Simulation summary

compound; system; theory; remark; E_seg,FS (solute, bulk Cu substitutional site to TiN fracture surface, negative if bound) [eV]
interfacial W in the Cu(111)/Ti-TiN(111) coincidence interface (Ti-terminated TiN); solute coverage 1 atom per 0.66 nm², 4:3 coincidence cell, 30° rotation, TiN strained -2.4% and -2.4%; DFT-r2SCAN; "not checked against measurements; an idealized interface, with no sites tried inside the TiN; the conductor would break within itself first"; 0.69